First-principles data

Ru2Pt7 (P-31m) | r²SCAN+rVV10 | E_f 0.0 eV/atom
BaOsGeO6 (P-31m) | DFT-PBEsol | near-Fermi-level density of states (DOS, window half-width ≈ 0.4 eV) 0.801 states/eV per atom | ΔE relative to the P312 configuration 120.8 meV per atom
CaY2O4 (Fd-3m) | hybrid DFT (HSE06) | calculated band gap 5.8 eV
niobium pentafluoride (NbF5) (P4/n) | EV93 (remark: doubtful) | electron effective mass m* 3.90 m0
Hf2MoCd (P4/mmm), on the lattice of Hf2MoIn | revTPSS | near-Fermi-level density of states (DOS, window half-width ≈ 0.2 eV) 0.764 states/eV per atom | mean magnitude of the group velocity on the Fermi surface 3.757 10⁵ m/s
Rb2TaSBr5 (I4mm) | PET-OMAD-S (machine-learned potential) | VRH shear modulus G 6.65 GPa | E_Hill 17.10 GPa | second-order elastic constant C11 27.72 GPa | second-order elastic constant C12 5.84 GPa | second-order elastic constant C13 9.17 GPa | second-order elastic constant C33 17.58 GPa
AlS2 (P-1), in the unit cell of GaS2 | rev-vdW-DF2 | bulk elastic modulus 23 GPa
RbMnS2 (I-4m2), in the unit cell of RbMnSe2 | SCAN+rVV10 | near-Fermi-level density of states (DOS, window half-width ≈ 0.2 eV) 0.568 states/eV per atom | mean magnitude of the group velocity on the Fermi surface 2.683 10⁵ m/s | spin polarisation near the Fermi level 100 % | maximum spin magnetic moment on a single atom 3.993 μB